Computed values

FeMnPb4Se4Te2 [P3m1], 1 + 1 superlattice by DFT-PBEsol -> density of states within about 0.4 eV of the Fermi level 0.452 states/eV per atom, spin polarisation near the Fermi level -39.38 %, largest spin moment on one atom 4.204 μB
TaS2, sheet by PBE+D3(BJ) -> formation energy -1.06 eV/atom
Co2Ge3Ni2Si [Pm], 1 + 1 superlattice by DFT (LDA) -> density of states within about 0.4 eV of the Fermi level 0.422 states/eV per atom
Mo2OP2 [R-3m] by DFT (LDA) -> formation energy -0.53 eV/atom
Co2AuZn [C2/m] by DFT (LDA) -> formation energy 0.14 eV/atom
GeNi4Si3 [Pm] by DFT-PBE -> volume 12.6 Å³/atom
cobalt iodide (CoI2), free-standing 2D crystal by rev-vdW-DF2 -> density of states within about 0.2 eV of the Fermi level 0.874 states/eV per atom, spin polarisation near the Fermi level 99.10 %, largest spin moment on one atom 0.893 μB
AuCuPd [P2/c], 2 + 2 superlattice by DFT-PBE -> calculated band gap 0.00 eV
SSeW, free-standing 2D crystal, two layers, parallel, S over W by DFT (LDA) -> binding energy of the two layers 0.208 J/m²
Mg2ZnCdHg2Te6 [Pmm2], 1 + 1 superlattice by PBE0@PBE -> calculated band gap 2.07 eV
germanium diselenide (GeSe2), free-standing 2D crystal, two layers, parallel, Se over Se by PBE+D3(BJ) -> lattice constant a 3.578 Å, mean distance to the nearest neighbour 2.566 Å, height between the outermost atoms 9.723 Å, spacing of the two layers' centres 6.679 Å
bismuth(III) sulfide (Bi2S3), free-standing 2D crystal, two layers, parallel, S over Bi by r2SCAN+D3(BJ) -> calculated band gap 1.10 eV
Sb2SeTe2, sheet by DFT (LDA) (remark: doubtful) -> electron affinity 4.63 eV
BiO6PbSrTa [Cm], 1 + 1 superlattice by DFT-PBEsol (remark: doubtful) -> hole mass (harmonic mean over directions) 0.715 m_e
InS, sheet, two layers, parallel, S over S by DFT (LDA) -> electron affinity 5.03 eV
PtSSe, free-standing 2D crystal, two layers, parallel, Se over S by DFT (LDA) -> calculated band gap 0.84 eV
CoNi2PdPt [Pm], 1 + 1 superlattice by EAM (force field) -> bulk modulus 190 GPa
CNTaV [P3m1] by DFT-PBEsol -> volume 9.9 Å³/atom
TiRuRhCo [Pmmm] by SevenNet-0 (machine-learned potential) -> bulk modulus 212 GPa
CoCl2, sheet, two layers, turned 180°, Cl over a deeper Cl by DFT-r2SCAN -> ionization energy 6.72 eV
LuSbPNF2 [Pmm2], 1 + 1 superlattice by PET-MAD-S 1.6 (machine-learned potential) -> volume 16.1 Å³/atom
GaN3Y2 [P-3m1] by SCAN -> calculated band gap 1.41 eV
AlAsGaIn2Sb3 [Pmm2], 1 + 1 superlattice by MACE-MPA-0+D3(BJ) (machine-learned potential) -> volume 29.9 Å³/atom
AgYTe2 [I-42d] by DFT-PBE -> formation energy -0.74 eV/atom
MoSTe [R3m] by DFT (LDA) -> volume 20.0 Å³/atom
Cl8HfSn [P-1], 2 + 2 superlattice by r2SCAN+D3(BJ) -> mean distance from Hf to its 6 nearest neighbours 2.470 Å
lead(II) iodide (PbI2), free-standing 2D crystal, two layers, parallel, I over I by r2SCAN+D3(BJ) -> ionization energy 6.54 eV
B8MoW [Pmmm], 1 + 1 superlattice by DFT-PBEsol -> density of states within about 0.4 eV of the Fermi level 0.101 states/eV per atom
CeCuP2Zn [P3m1] by DFT-PBE -> calculated band gap 0.00 eV
Ga2TeSe, sheet, two layers, parallel, Te over Ga by PBE+D3(BJ) (remark: doubtful) -> ionization energy 5.49 eV
IrPt [R-3m], 2 + 2 superlattice by DFT-PBEsol -> resistivity times mean free path, ρλ (along c) 5.916 10⁻¹⁶ Ω m²
FGeSiY3 [Pmm2], 1 + 1 superlattice by DFT-PBE -> density of states within about 0.4 eV of the Fermi level 0.652 states/eV per atom